Calculated properties

Task: estimate the r2SCAN with a full core hole result for an O atom (neighbours Zn at 1.92 Å (which has 4 O), Zn at 1.94 Å (5 O), In at 2.12 Å (5 O), In at 2.23 Å (6 O)) in non-crystalline In-Zn oxide of metal composition In:Zn = 1:3 (defect-free, quenched sample 7, 1 eV broadening, energy scale calibrated to ZnO's measured peak) (remark: not checked against measurements; a learned potential made the glass).
Answer: O K-edge absorption cross section at the 1st of 2 peaks 1.02 Mb and O K-edge XAS peak cross-section (peak 2 of 2) 0.97 Mb

Q: What does LAK with a full core hole on r2SCAN geometries give for an O atom (neighbours Ga at 1.92 Å (which has 5 O), Zn at 1.95 Å (4 O), Zn at 2.02 Å (4 O), Zn at 2.15 Å (5 O)) in non-crystalline Ga-Zn oxide of metal composition Ga:Zn = 1:5 (defect-free, quenched sample 1, 1 eV broadening, energy scale calibrated to ZnO's measured peak) (remark: not checked against measurements; a learned potential made the glass)?
A: The O K-edge absorption cross section at the 1st of 2 peaks is 1.48 Mb and the O K-edge XAS peak cross-section (peak 2 of 2) is 0.49 Mb.

Q: What does r2SCAN with a full core hole give for an O atom (neighbours Zn at 1.94 Å (which has 4 O), Zn at 2.05 Å (5 O), In at 2.18 Å (5 O), In at 2.24 Å (6 O)) in non-crystalline In-Zn oxide of metal composition In:Zn = 1:2 (defect-free, quenched sample 5, 1 eV broadening, energy scale calibrated to ZnO's measured peak) (remark: not checked against measurements; a learned potential made the glass)?
A: The O K-edge absorption cross section at the 1st of 3 peaks is 1.02 Mb, the O K-edge XAS peak cross-section (peak 2 of 3) is 0.95 Mb and the peak absorption cross section σ$_{peak}$ at the oxygen K edge (3rd peak out of 3) is 0.35 Mb.

Task: estimate the r2SCAN with a full core hole result for an O atom (neighbours Zn at 1.91 Å (which has 3 O), Ga at 1.91 Å (3 O), Zn at 1.92 Å (4 O), Zn at 2.11 Å (4 O); 2.74 Å from the defect) at an O vacancy (charge 0; the missing O was bonded to 1 In, 1 Ga and 1 Zn; nearest metals In at 1.4 Å, Ga at 1.4 Å, Zn at 2.6 Å, Zn at 3.4 Å and Zn at 3.5 Å) in low-density amorphous InGaZnO$_4$ (5.24 g/cm³) (1 eV broadening, energy scale calibrated to ZnO's measured peak) (remark: not checked against measurements; a learned potential made the glass).
Answer: O K-edge absorption cross section at the 1st of 4 peaks 1.04 Mb, O K-edge XAS peak cross-section (peak 2 of 4) 0.92 Mb, peak absorption cross section σ$_{peak}$ at the oxygen K edge (3rd peak out of 4) 0.55 Mb and O K-edge XAS intensity at the top of peak 4 of 4 (as a cross section) 0.43 Mb

Q: What does r2SCAN with a full core hole give for an O atom (neighbours Ga at 1.84 Å (which has 4 O), Ga at 1.92 Å (5 O), Ga at 1.98 Å (6 O)) in non-crystalline In-Ga oxide of metal composition In:Ga = 1:2 (defect-free, quenched sample 4, 1 eV broadening, energy scale calibrated to ZnO's measured peak) (remark: not checked against measurements; a learned potential made the glass)?
A: The O K-edge absorption cross section at the 1st of 3 peaks is 1.28 Mb, the O K-edge XAS peak cross-section (peak 2 of 3) is 0.68 Mb and the peak absorption cross section σ$_{peak}$ at the oxygen K edge (3rd peak out of 3) is 0.44 Mb.

Task: estimate the r2SCAN with half a core hole result for an O atom (neighbours In at 2.08 Å (which has 5 O), In at 2.18 Å (5 O), In at 2.24 Å (6 O), In at 2.53 Å (6 O); 1.98 Å from the defect) at an O vacancy (charge +2; the missing O was bonded to 3 In; nearest metals In at 2.0 Å, In at 2.0 Å, In at 2.2 Å, In at 3.4 Å and In at 3.4 Å) in non-crystalline In-Zn oxide of metal composition In:Zn = 2:1 (1 eV broadening, energy scale calibrated to ZnO's measured peak) (remark: not checked against measurements; a learned potential made the glass).
Answer: O K-edge absorption cross section at the 1st of 4 peaks 1.18 Mb, O K-edge XAS peak cross-section (peak 2 of 4) 0.99 Mb, peak absorption cross section σ$_{peak}$ at the oxygen K edge (3rd peak out of 4) 0.62 Mb and O K-edge XAS intensity at the top of peak 4 of 4 (as a cross section) 0.46 Mb

Q: What does LAK with a full core hole on r2SCAN geometries give for an O atom (neighbours In at 2.13 Å (which has 5 O), In at 2.14 Å (6 O), In at 2.26 Å (5 O)) in amorphous-phase In$_2$O$_3$ (defect-free, quenched sample 5, 1 eV broadening, energy scale calibrated to ZnO's measured peak) (remark: not checked against measurements; a learned potential made the glass)?
A: The O K-edge absorption cross section at the 1st of 3 peaks is 0.87 Mb, the O K-edge XAS peak cross-section (peak 2 of 3) is 0.72 Mb and the peak absorption cross section σ$_{peak}$ at the oxygen K edge (3rd peak out of 3) is 0.39 Mb.

Task: estimate the r2SCAN with a full core hole result for an O atom (neighbours In at 2.02 Å (which has 6 O), In at 2.07 Å (5 O), In at 2.14 Å (6 O)) in amorphous In-Ga oxide (In:Ga = 2:1) (defect-free, quenched sample 2, 1 eV broadening, energy scale calibrated to ZnO's measured peak) (remark: not checked against measurements; a learned potential made the glass).
Answer: O K-edge absorption cross section at the 1st of 3 peaks 1.26 Mb, O K-edge XAS peak cross-section (peak 2 of 3) 0.70 Mb and peak absorption cross section σ$_{peak}$ at the oxygen K edge (3rd peak out of 3) 0.63 Mb